DFT results

Formula & Theory & Remark & Conduction offset (film less substrate) [eV] \\
\hline
RbIO3(11-20)/PbSe(110) heterojunction & r2SCAN+rVV10 with HSE06 band edges & this method missed its lab check & 0.56 \\
P4/nmm PbBrF(001) on R-3m GaGeTe(0001) & r2SCAN+rVV10 with HSE06 band edges & this method missed its lab check & -0.53 \\
CuAlTe2(110)/BiInO3(010) heterojunction & r2SCAN+rVV10 with HSE06 band edges & - & 0.43 \\
hexagonal CdSe(11-20)/monoclinic BiVO4(010) heterojunction & r2SCAN+rVV10 with HSE06 band edges & this method missed its lab check & -0.20 \\
rhombohedral MoS2(0001)/K3Bi(0001) heterojunction & r2SCAN+rVV10 with HSE06 band edges & this method missed its lab check & 0.33 \\
PtS2(0001)/TlBiS2(0001) heterojunction & r2SCAN+rVV10 with HSE06 band edges & this method missed its lab check & -0.14 \\
cubic CdSe(110)/PbSe(110) heterojunction & r2SCAN+rVV10 with HSE06 band edges & this method missed its lab check & 0.23 \\
Th3N4(01-15)/Bi2S3(100) heterojunction & r2SCAN+rVV10 with HSE06 band edges & - & 2.22 \\
P63/mmc MoS2(0001) on C2/m BiS2(110) & r2SCAN+rVV10 with HSE06 band edges & this method missed its lab check & -0.07 \\
PdSe2(001)/monoclinic Al2O3(100) heterojunction & r2SCAN+rVV10 with HSE06 band edges & - & -3.26 \\
Nb2O5(111)/SiO2(110) (I-42d) heterojunction & r2SCAN+rVV10 with HSE06 band edges & this method missed its lab check & -2.74 \\
Y3TaO7(110)/GeSb2Te4(0001) heterojunction & r2SCAN+rVV10 with HSE06 band edges & this method missed its lab check & 1.88 \\
Ge(110)/AlP(110) heterojunction & r2SCAN+rVV10 & this method missed its lab check & 0.14 \\
SiO2(101) (P41212)/BiI3(01-12) heterojunction & r2SCAN+rVV10 with HSE06 band edges & this method missed its lab check & 3.23 \\
NaInS2(10-14)/TlBiS2(01-12) heterojunction & r2SCAN+rVV10 with HSE06 band edges & this method missed its lab check & 1.15 \\
Bi2SiO5(100)/AlGaAs2(112) [zincblende (110)] heterojunction & r2SCAN+rVV10 with HSE06 band edges & this method missed its lab check & -0.62 \\